With WC, we obtain for orthorhombic PbH₃BrClF [Pnma] (at p = 4 GPa) a calculated lowest direct band-gap energy E_dir of 2.119 eV.
Calculations on tetragonal CuIr₃Zr₂Si₄ [P4̄m2] (biaxially strained by +3% in the (001) plane) with HSE06 yield a cell volume per atom of 15.8 Å3/atom.